Simulation summary

orthorhombic CdMg2CaTe3Se (Immm, #71) by HSE06 => calculated energy band gap 0.99 eV